Computed values

At the r2SCAN meta-GGA level, SrMg₄In₈ in I4/mmm shows a ρλ along the worst axis of 14.0 ×10⁻¹⁶ Ω m².
At the r2SCAN+U level, Mn₂O₃F in Imma shows an atomic volume of 10.0 Å³ per atom.
At the r2SCAN+rVV10 level, In₂S₅ in C2/c shows a 5s-projected electron count per In site in the occupied bands of 1.0, a VBM-referenced center of mass of the occupied In 5s partial DOS of -6.29 eV, a 5p-projected electron count per In site in the occupied bands of 1.5, a 3p-projected electron count per S site in the occupied bands of 4.4 and a VBM-referenced center of mass of the occupied S 3p partial DOS of -3.11 eV.
According to r2SCAN+rVV10, Nb₂PdSe₄S₂ in C2/m has a ⟨ε_2^inter⟩ (800–2500 nm) of 8.7.
At the r2SCAN meta-GGA level, RaCrN3 in P21/m shows an atomic volume of 15.8 Å³ per atom.
At the r2SCAN+U level, V2O3 in C2/c shows a second-order elastic constant C44 of 108 GPa, a second-order elastic constant C55 of 107 GPa, a second-order elastic constant C66 of 84.9 GPa, a second-order elastic constant C15 of -5.7 GPa, a second-order elastic constant C25 of -11.8 GPa and a second-order elastic constant C35 of -5.9 GPa.
According to r2SCAN+U, Li3Cr2(PO4)2F2 in P-1 has an EFG V_zz (P) of -0.71 ×10²¹ V/m², a P quadrupolar asymmetry parameter η_Q of 0.43, an EFG V_zz (F) of 7.56 ×10²¹ V/m² and a F quadrupolar asymmetry parameter η_Q of 0.51.
According to r2SCAN meta-GGA, Pb₂CdUO₆ in P2₁/c has a B/G of 1.86, a longitudinal wave velocity of 3.38 km s⁻¹, a shear sound velocity of 1.89 km s⁻¹, an average speed of sound of 2.11 km s⁻¹, a Debye temperature θ_D of 252 K and a κ_ph,min of 0.64 W/m-K.
At the r2SCAN meta-GGA level, Dy3Cu4Si4 in Immm shows a heat of formation of -0.69 eV/atom.
At the r2SCAN meta-GGA level, Ni₆Pt₁₂Cu in R-3 shows a size of the Cu NMR quadrupolar coupling C_Q of 4.53 MHz and a highest nuclear quadrupole resonance frequency of copper of 2.26 MHz.
At the r2SCAN meta-GGA level, Sc₂AgSn in Fm-3m shows an abs(m_spin) on Sc (SOC) of 0.37 μB and a total spin moment M_spin with spin–orbit coupling (SOC) of 1.12 μB per formula unit.
At the r2SCAN meta-GGA level, TlTbW2O8 in C2/c shows a minimum W–O interatomic distance of 1.78 Å, a minimum Tb–O interatomic distance of 2.30 Å and a minimum Tl–O interatomic distance of 2.80 Å.
According to r2SCAN + spin-orbit coupling, C₄H₄O₆Pb in P2₁2₁2₁ has a spin splitting ΔE_VB of 0.00 meV, a conduction-band spin splitting Δ_c of 22 meV and a conduction band spin splitting parameter α_c of 0.17 eV Å.
According to r2SCAN meta-GGA, double perovskite Sr₂LuTaO₆ has a size of the Lu NMR quadrupolar coupling C_Q of 218 MHz, a highest nuclear quadrupole resonance frequency of lutetium of 46.7 MHz, an EFG V_zz (Ta) of 2.87 ×10²¹ V/m², a Ta quadrupolar asymmetry parameter η_Q of 0.67, a size of the Ta NMR quadrupolar coupling C_Q of 220 MHz and a highest nuclear quadrupole resonance frequency of tantalum of 44.9 MHz.
According to r2SCAN meta-GGA, BaZnGa in P-1 has a 5p-projected electron count per Ba site in the occupied bands of 6.0, a centroid of the occupied Ba 5p PDOS (E_F = 0) of -14.02 eV, a 3d-projected electron count per Zn site in the occupied bands of 10, a centroid of the occupied Zn 3d PDOS (E_F = 0) of -7.25 eV, a 4s-projected electron count per Ga site in the occupied bands of 1.6 and a centroid of the occupied Ga 4s PDOS (E_F = 0) of -5.86 eV.
At the r2SCAN+rVV10 level, Rb₂OsBr₅Cl in I4mm shows an abs(m_spin) on Os (SOC) of 1.03 μB.
At the r2SCAN meta-GGA level, Ni₅SnS in P4/mmm shows a spectral width of the indefinite-permittivity range of 0.00 eV and a ⟨ε_2^inter⟩ (800–2500 nm) of 37.
At the r2SCAN meta-GGA level, Ag3Zn2F8 in C2/m shows an EFG V_zz (Zn) of 3.72 ×10²¹ V/m², a Zn quadrupolar asymmetry parameter η_Q of 0.00, a size of the Zn NMR quadrupolar coupling C_Q of 11.0 MHz and a highest nuclear quadrupole resonance frequency of zinc of 3.29 MHz.
At the r2SCAN+rVV10 level, C8H10CdClN5O2S2 in P21 shows an atomic volume of 10.8 Å³ per atom.
According to r2SCAN+rVV10, Ba₅In₄Sb₆ in Pmmn has an average atomic basin volume of barium from Bader analysis of 30.0 Å³, an average atomic basin volume of indium from Bader analysis of 28.4 Å³ and an average atomic basin volume of antimony from Bader analysis of 47.7 Å³.
According to r2SCAN meta-GGA, ThRuAl in Pnma has an imaginary part of the interband dielectric function at 0.5 eV of 65, an imaginary part of the interband dielectric function at 0.75 eV of 37, an imaginary part of the interband dielectric function at 1 eV of 32, an imaginary part of the interband dielectric function at 1.25 eV of 40, an imaginary part of the interband dielectric function at 1.5 eV of 37 and an imaginary part of the interband dielectric function at 2 eV of 26.
According to r2SCAN+U, SnMoO2 in P2/c has a second-order elastic constant C46 of -9.1 GPa.
According to r2SCAN meta-GGA, CaY₃Ag₂ in Pmc2₁ has a spectral width of the indefinite-permittivity range of 0.00 eV and a ⟨ε_2^inter⟩ (800–2500 nm) of 32.
At the r2SCAN+rVV10 level, C8H20Br4N2Pb in P21/c shows a 6p-projected electron count per Pb site in the occupied bands of 1.2, a VBM-referenced center of mass of the occupied Pb 6p partial DOS of -2.70 eV, a 2p-projected electron count per C site in the occupied bands of 2.9, a VBM-referenced center of mass of the occupied C 2p partial DOS of -4.70 eV, a 4p-projected electron count per Br site in the occupied bands of 5.5 and a VBM-referenced center of mass of the occupied Br 4p partial DOS of -1.65 eV.
According to r2SCAN meta-GGA, Zr₃Pd₁₂Ag in P4/mmm (remark: metallic, and in good metals electrons carry most of the heat) has a B/G of 2.35, a longitudinal wave velocity of 5.01 km s⁻¹, a shear sound velocity of 2.61 km s⁻¹, an average speed of sound of 2.92 km s⁻¹, a Debye temperature θ_D of 346 K and a κ_ph,min of 0.90 W/m-K.
According to r2SCAN meta-GGA, HfNiRu2B in P4/mmm has a 5d-projected electron count per Hf site in the occupied bands of 2.7, a centroid of the occupied Hf 5d PDOS (E_F = 0) of -2.98 eV, a 3d-projected electron count per Ni site in the occupied bands of 8.8, a centroid of the occupied Ni 3d PDOS (E_F = 0) of -2.50 eV, a 4d-projected electron count per Ru site in the occupied bands of 7.4 and a centroid of the occupied Ru 4d PDOS (E_F = 0) of -2.86 eV.
According to r2SCAN meta-GGA, SrMgPd₅P₂ in P4/mmm has a bulk modulus B_0 of 127 GPa.
According to r2SCAN meta-GGA, Hf₂ZrNi₂Pd₂P₄ in Pm has a minimum Ni–P interatomic distance of 2.27 Å, a minimum Pd–P interatomic distance of 2.40 Å, a minimum Hf–P interatomic distance of 2.51 Å and a minimum Zr–P interatomic distance of 2.65 Å.
According to HSE06 hybrid DFT, Y₄GeTe₂Se in P2/m has a calculated VBM–CBM gap of 0.00 eV.
According to HSE06 hybrid DFT, Na3PbIn3Br8 in R-3m has a calculated VBM–CBM gap of 2.90 eV.
According to r2SCAN+U+rVV10, Cu2GaCl6 in C2/m has an atomic volume of 24.0 Å³ per atom.
At the r2SCAN meta-GGA level, Ru4Ga3Sn in P4/mmm shows a ρλ along the worst axis of 8.88 ×10⁻¹⁶ Ω m².